First-principles data

The Br_Se defect in 2H-tungsten diselenide was studied in r2SCAN+rVV10 (remark: this charge state isn't settled), where its distance from the Br atom to its nearest neighbour, W (charge 0) equals 2.62 Å and its displacement of the Br atom from the lattice site (charge 0) equals 0.12 Å.